Calculations on a Tc atom occupying a Hf lattice site in baddeleyite-type hafnium oxide (total magnetic moment 1 μB for q = +2 and 2 μB for q = +1) with HISS (remark: such values missed their lab check) yield a Franck–Condon energy EFC in final charge state +2, from the ground-state geometry of initial charge state +1 of 1.01 eV, a Huang–Rhys factor in charge state +2, starting from the geometry of charge state +1 of 24, an effective harmonic phonon energy of the q = +2 potential energy curve in the +2/+1 configuration coordinate diagram of 35 meV, a Franck–Condon energy EFC in final charge state +1, from the ground-state geometry of initial charge state +2 of 1.10 eV, a Huang–Rhys factor in charge state +1, starting from the geometry of charge state +2 of 27 and an effective harmonic phonon energy of the q = +1 potential energy curve in the +2/+1 configuration coordinate diagram of 35 meV. Calculations on rhodium on the gallium site (RhGa) in monoclinic InGaZnO4 (indium gallium zinc oxide) [P2/m, no. 10] (cation-ordered structure, total magnetic moment 2 μB for q = 0 and 1 μB for q = -1) with HISS (remark: such values missed their lab check) yield a Franck–Condon energy EFC in final charge state 0, from the ground-state geometry of initial charge state -1 of 1.10 eV, a Huang–Rhys factor in charge state 0, starting from the geometry of charge state -1 of 36, an effective harmonic phonon energy of the q = 0 potential energy curve in the 0/-1 configuration coordinate diagram of 26 meV, a Franck–Condon energy EFC in final charge state -1, from the ground-state geometry of initial charge state 0 of 1.10 eV, a Huang–Rhys factor in charge state -1, starting from the geometry of charge state 0 of 37 and an effective harmonic phonon energy of the q = -1 potential energy curve in the 0/-1 configuration coordinate diagram of 25 meV.